DFT results

formula  space group  system  method  calculated energy band gap [eV]  experiment
LaNi2S4  I41/a  -  HSE06 hybrid DFT  0.0  -
tetragonal HfO$_{2}$  P4$_{2}$/nmc  +4.5% [001]/[110] shear strain  GGA-PBEsol  4.5  HfO2 (phase not stated): band gap 5.6 eV (approximate, gate dielectric)
orthorhombic ZrTaV$_{6}$  Amm2  -  GGA-PBEsol  0.0  -
trigonal CaZrSeO$_{6}$  P312  -  DD-r2SCANH  4.8  -
trigonal InGa$_{7}$Se$_{7}$S  P3m1  -  HSE06@PBE  1.6  -
orthorhombic Ag$_{2}$CuAsS$_{4}$  Aem2  -  r2SCAN meta-GGA  0.0  -
orthorhombic Ta$_{2}$Mo$_{5}$Co  Pmmm  in the W$_{2}$Mo$_{5}$Co lattice  HSE06 hybrid DFT  0.0  -
ordered MgTe₀.₂₅Se₀.₂₅S₂.₅  P1̄, triclinic  at 1 GPa  PBEsol+D3(BJ)  0.0  -
monoclinic Cu$_{2}$Te$_{2}$Se  C2/m  -  HSE06 hybrid DFT  0.0  -
CaTiP2O8  C2/m  -  sX-LDA  4.2  -
triclinic Na$_{4}$AlGa$_{3}$O$_{8}$  P1  in the Cu$_{4}$AlGa$_{3}$O$_{8}$ lattice  HSE06 hybrid DFT  5.4  -
As3Se3O2  I4/mmm  -  rev-vdW-DF2  0.0  -